Task: estimate the LAK on r2SCAN geometries result for the 28 In atoms in amorphous In-Ga-Zn oxide (In:Ga:Zn = 2:2:1) (defect-free, quenched sample 4) (remark: such values missed their lab check, which had only other elements; a learned potential made the glass).
Answer: avg. ¹¹⁵In QCC magnitude (C_Q, all sites) 227 MHz, average absolute nuclear quadrupole coupling constant (C_Q) of ¹¹⁵In for the 14 sites with 5-fold oxygen coordination 219 MHz and average absolute nuclear quadrupole coupling constant (C_Q) of ¹¹⁵In for the 12 sites with 6-fold oxygen coordination 227 MHz

Q: What does HSE06 on r2SCAN geometries give for the 24 In atoms in amorphous InGaZnO<sub>4</sub> with a low mass density of 5.24 g cm⁻³ (defect-free, quenched sample 5) (remark: such values missed their lab check, which had only other elements; a learned potential made the glass)?
A: The avg. ¹¹⁵In QCC magnitude (C_Q, all sites) is 230 MHz, the average absolute nuclear quadrupole coupling constant (C_Q) of ¹¹⁵In for the 17 sites with 5-fold oxygen coordination is 220 MHz and the average absolute nuclear quadrupole coupling constant (C_Q) of ¹¹⁵In for the 6 sites with 6-fold oxygen coordination is 243 MHz.

Q: What does r²SCAN give for amorphous In-Ga-Zn oxide (In:Ga:Zn = 1:3:6) (defect-free) (remark: such values missed their lab check, which had only other elements; a learned potential made the glass)?
A: The mean ¹¹⁵In NQCC magnitude (C_Q, average of 4 quenched configurations) is 218 MHz, the minimum over 4 quenched structures of the average absolute quadrupolar coupling C_Q for ¹¹⁵In is 182 MHz, the mean absolute ¹¹⁵In quadrupolar coupling constant C_Q (maximum of 4 quenched samples) is 263 MHz and the scatter (1σ) of the mean size of the quadrupole coupling C_Q of ¹¹⁵In (over 4 quenched samples) is 39 MHz.

Task: estimate the HSE06 on r2SCAN geometries result for the 54 In atoms in a-In-Ga-O (cation ratio In:Ga = 3:1) (defect-free, quenched sample 4) (remark: such values missed their lab check, which had only other elements; a learned potential made the glass).
Answer: avg. ¹¹⁵In QCC magnitude (C_Q, all sites) 205 MHz, average absolute nuclear quadrupole coupling constant (C_Q) of ¹¹⁵In for the 20 sites with 5-fold oxygen coordination 247 MHz and average absolute nuclear quadrupole coupling constant (C_Q) of ¹¹⁵In for the 33 sites with 6-fold oxygen coordination 175 MHz

Task: estimate the r2SCAN with semicore states result for the 40 In atoms in amorphous 5:1:3 indium-gallium-zinc oxide (defect-free, quenched sample 1) (remark: such values missed their lab check, which had only other elements; a learned potential made the glass).
Answer: avg. ¹¹⁵In QCC magnitude (C_Q, all sites) 195 MHz, average absolute nuclear quadrupole coupling constant (C_Q) of ¹¹⁵In for the 13 sites with 5-fold oxygen coordination 240 MHz and average absolute nuclear quadrupole coupling constant (C_Q) of ¹¹⁵In for the 27 sites with 6-fold oxygen coordination 174 MHz

Q: What does r2SCAN with semicore states give for the 28 In atoms in amorphous In-Ga-Zn oxide (In:Ga:Zn = 2:1:2) (defect-free, quenched sample 2) (remark: such values missed their lab check, which had only other elements; a learned potential made the glass)?
A: The avg. ¹¹⁵In QCC magnitude (C_Q, all sites) is 223 MHz, the average absolute nuclear quadrupole coupling constant (C_Q) of ¹¹⁵In for the 9 sites with 5-fold oxygen coordination is 214 MHz and the average absolute nuclear quadrupole coupling constant (C_Q) of ¹¹⁵In for the 17 sites with 6-fold oxygen coordination is 219 MHz.

Task: estimate the r²SCAN result for the 36 In atoms in amorphous 3:1:2 indium-gallium-zinc oxide (defect-free, quenched sample 6) (remark: such values missed their lab check, which had only other elements; a learned potential made the glass).
Answer: avg. ¹¹⁵In QCC magnitude (C_Q, all sites) 209 MHz, average absolute nuclear quadrupole coupling constant (C_Q) of ¹¹⁵In for the 17 sites with 5-fold oxygen coordination 222 MHz and average absolute nuclear quadrupole coupling constant (C_Q) of ¹¹⁵In for the 18 sites with 6-fold oxygen coordination 202 MHz